DFT results

Ge in Si(001) under As at Δμ = −0.06 eV / DFT (r2SCAN) / surface energy γ 0.476 J m-2 / chemical potential Δμ at clearing -0.960 eV / averaged surface stress 1.91 N/m / absolute chemical potential offset from the nearest phase boundary 0.90 eV / energy change upon segregation ΔE$_{seg}$ -0.00998 eV